Sr6MgCu22 [Fm-3m], interstitial H / DFT-r2SCAN / binding energy of an extra hydrogen atom to the host lattice: 1.21 eV / ΔV on adding one H atom: -6.1 Å^3 / difference in total cell magnetic moment (with minus without one interstitial H atom): -0.64 μB
MoSiO5 [P4/n], (001) surface / r2SCAN+U+rVV10 / ionisation energy: 7.62 eV
Mg3Cd4S7 [P63] / DFT-r2SCAN / net magnetization: 0.00 μB per atom
TlSr5Zn12O18 [Pm, no. 6] / HSEsol / calculated band gap in the presence of spin-orbit coupling: 2.28 eV / crystal density: 6.56 g cm⁻³ / energy relative to the most stable decomposition products: 68 meV atom⁻¹
Bi2O2(SO3) [P1, no. 1] / r2SCAN+rVV10 / cell volume per atom: 14.1 A^3/atom
Tl2MgO4 [Fd-3m, no. 227] / DFT-r2SCAN / bulk elastic modulus: 126 GPa
MgPt3Cu2 [Cmmm, no. 65], neutral magnesium monovacancy (V_Mg) / DFT-r2SCAN / total magnetic moment change ΔM upon vacancy formation: 0.00 μB
BaYGaTaN3 [Cmcm], (010) surface / the study of adsorption in BEEF-vdW (on RPBE's structures) / BEEF-vdW error estimate for E_ads(H): 0.15 eV / BEEF-vdW error estimate for E_ads(O): 0.15 eV / BEEF-vdW error estimate for the adsorption energy of hydrogen relative to that of oxygen: 0.22 eV
GaAsO3 [P6322, no. 182], (0001) facet / DFT-r2SCAN / ionisation energy: 6.24 eV
PbS [P-6m2, no. 187] / DFT-HSE06 / calculated E_gap: 0.91 eV; vs measured: PbS (phase not stated): band gap 0.41 eV (direct, bulk)
MgSe [P63/mmc, no. 194], (10-10) facet / DFT-r2SCAN / ionisation energy: 5.94 eV
MgIn30TcSe40S8 [P1, no. 1] / r2SCAN+rVV10 / formation energy from the elements: -0.63 eV atom⁻¹
Pb9TiO11 [P4, no. 75], (212) facet / r2SCAN+rVV10 / surface energy per unit area: 0.46 J m-2
Mg31Zn8RuO40 [P4/m, no. 83] / DFT-r2SCAN / formation energy from the elements: -2.62 eV atom⁻¹
Cu2Te3 [C2/m, no. 12] / r2SCAN+rVV10 / cell volume per atom: 22.9 A^3/atom
CsPdRh2Te6 [P-31m] / DFT-r2SCAN / exfoliation energy per unit area: 24.9 meV/Å^2
RhCdSn [P4/nmm, no. 129] / DFT-r2SCAN / crystal density: 9.24 g cm⁻³ / energy relative to the most stable decomposition products: 42 meV atom⁻¹ / cohesive energy per atom: 3.55 eV atom⁻¹ / electronic density of states at the Fermi level N(E_F): 0.61 per eV per atom
ScSbO4 [I41/a, no. 88] / r2SCAN+rVV10, averaged at 300 K / direction-averaged hole mass: 1.84 m0
Sc19Ti13N32 [R32] / DFT-r2SCAN / net magnetization: 0.00 μB per atom
TiSi6(BH4)4F24 [I222, no. 23] / DFT-HSE06 / calculated E_gap: 4.62 eV
ScMoCo2SiAs [Pmn21] / r2SCAN+rVV10 / G-modulus: 110 GPa / elastic modulus (E): 277 GPa
MgGaBr3 [Pnma, no. 62] / DFT-HSE06 / calculated direct band gap: 4.04 eV
Zr2Si2SeS [P4mm, no. 99] / DFT-r2SCAN / net magnetization: 0.00 μB per atom
HfSn3O8 [Cmmm, no. 65] / DFT-HSE06 / calculated E_gap: 3.72 eV